First-principles data

CNbV (space group R3m) was studied in GGA-PBEsol, where its volume equals 12 Å³/atom.

BiCa2O6Sb (space group R3) was studied in r2SCAN+D4, where its volume equals 14 Å³/atom.

GaNaSSe (space group I212121) was studied in HSE, where its formation energy equals -1.0 eV/atom.

Within GGA-PBEsol, AlHf2N (space group Immm) is found to have a density of states within about 0.2 eV of the Fermi level of 0.525 states/eV per atom, a mean Fermi velocity of 4.291 10⁵ m/s, a shear modulus (Hill average) of 84.76 GPa, a Young's modulus (Hill average) of 215.1 GPa, a Poisson's ratio (Hill average) of 0.269 and a longitudinal speed of sound in a polycrystal of 5.013 km/s.

Within GGA-PBEsol, AlPdSb (space group F-43m) (lattice fixed to that of NiAlSb) is found to have a lowest optical phonon at the zone centre (negative if imaginary) of 220.5 cm⁻¹.

Within PET-OMAD-S+D3(BJ) (machine-learned potential), GeO4Ti (space group Cmmm) (lattice fixed to that of GeSiO4) (remark: without LO-TO splitting) is found to have a highest zone-center phonon of 1001 cm-1.

Within r²SCAN, IrZr2 (space group I4/mcm) (+3% [100]/[001] shear strain) is found to have a lowest optical phonon at the zone centre (negative if imaginary) of 82.93 cm⁻¹.

Within MS1, Mo4NbTi (space group F-43m) is found to have a calculated band gap of 0.0 eV.

Within PET-OMAD-S (machine-learned potential), SnGeSi2O8 (space group Cmm2) (remark: without LO-TO splitting) is found to have a highest zone-center phonon of 860 cm-1.

Mo4TaW3 (space group Pmmm) (+1.5% biaxial (100) strain at constant perpendicular cell length) was studied in HSE, where its lowest optical phonon at the zone centre (negative if imaginary) equals 99.63 cm⁻¹.

Mn2ReFeB4 (space group Pm) was studied in r²SCAN, where its calculated band gap equals 0.0 eV.

Within HSE, AlCsSi (space group P-6m2) (lattice fixed to that of RbAlSi) is found to have a calculated band gap of 0.5 eV.

2H-tungsten diselenide (+5.4% [11-20]/[0001] shear strain) was studied in LDA, where its energy relative to the unstrained cell equals 3.531 meV/atom and its shear stress equals 0.997 GPa.

ordered W0.5Mo0.5Pt2 (space group P4/mmm) (under uniaxial strain of +1.6% in the [001] direction) was studied in HSE, where its volume equals 15 Å³/atom.

Within HSE, MgMnP (space group P4/nmm) (remark: doubtful) is found to have a lowest optical phonon at the zone centre (negative if imaginary) of 154.4 cm⁻¹.

As measured, unstrained Nb3Sn (A15, Pm-3n) has a band gap of 0 eV (a metal, no gap). cubic niobium stannide (under uniaxial strain of -2% in the [111] direction) was studied in sX-LDA, where its calculated band gap equals 0.0 eV.

CuGa3P2Se2 (space group P-4m2) was studied in SG4, where its formation energy equals -0.4 eV/atom.

Within HSE, Ni4PdSc (space group F-43m) is found to have a volume of 13 Å³/atom.

Within HSE, ordered TiSi0.5Sn0.5 (space group I-4m2) is found to have an elastic constant C13 of 51.99 GPa, an elastic constant C33 of 272.0 GPa, an elastic constant C44 of 54.60 GPa, a Poisson's ratio (Hill average) of 0.275, a longitudinal speed of sound in a polycrystal of 6.171 km/s and a transverse speed of sound in a polycrystal of 3.437 km/s.

ordered Sn0.5Ge0.5Se0.5Te0.5 (space group P21/m) (under uniaxial strain of +2% in the [010] direction) was studied in rVV10, where its volume equals 30 Å³/atom.

Mo3SnS7Te (space group P3m1) (+0.5% uniaxial strain along [1-100]) was studied in rVV10, where its lowest optical phonon at the zone centre (negative if imaginary) equals 13.17 cm⁻¹.

Within HSE, ordered Hf1.5Ti0.5BiP (space group P3m1) is found to have a density of states within about 0.2 eV of the Fermi level of 0.226 states/eV per atom.

Within vdW-DF-cx, AlGaSc (space group P4/nmm) is found to have a formation energy of -0.5 eV/atom.

NiPd2Ru5 (space group I4/mmm) was studied in r²SCAN (remark: without LO-TO splitting), where its highest zone-center phonon equals 230 cm-1.